Calculated properties

At the r2SCAN + spin-orbit coupling level, monoclinic Sr2Bi2O2S3 (#12) shows a largest principal value of the undoped σ/τ tensor at 900 K of 0.0045 ×10¹⁸ per Ω m s, an undoped conductivity-to-relaxation-time ratio in the second most conductive principal direction at 900 K of 0.0027 ×10¹⁸ per Ω m s and an undoped electrical conductivity normalised by relaxation time τ (third principal axis, 900 K) of 0.00051 ×10¹⁸ per Ω m s.
According to r2SCAN + spin-orbit coupling, orthorhombic K2PdS2 (#71) (remark: The undoped crystal's own electrons and holes change the coefficient by 10 μV/K or more up to 10¹⁸ per cm³ at 900 K, and the second set's often at heavier doping and lower temperature too. Those values hang on the gap, and on giving electrons and holes the same relaxation time. r2SCAN usually makes a gap too narrow. HSE06 gives these bands a gap of 2.24 eV) has an intrinsic electrical conductivity divided by the relaxation time at 900 K of 0.013 ×10¹⁸ per Ω m s.
At the r2SCAN + spin-orbit coupling level, orthorhombic Rb2Pd3S4 (#69) (remark: The undoped crystal's own electrons and holes change the coefficient by 10 μV/K or more up to 10¹⁸ per cm³ at 900 K, and the second set's often at heavier doping and lower temperature too. Those values hang on the gap, and on giving electrons and holes the same relaxation time. r2SCAN usually makes a gap too narrow. HSE06 gives these bands a gap of 2.20 eV) shows an undoped conductivity σ along lattice vector a divided by scattering time τ at 900 K of 0.0046 ×10¹⁸ per Ω m s, a σb/τ (undoped, 900 K) of 0.0030 ×10¹⁸ per Ω m s and a relaxation-time-normalized electrical conductivity of the undoped crystal parallel to the c axis at 900 K of 0.0034 ×10¹⁸ per Ω m s.
At the HSE06 + spin-orbit coupling level, rhombohedral CdInPS (#160) shows an intrinsic electrical conductivity divided by the relaxation time at 900 K of 0.00029 ×10¹⁸ per Ω m s.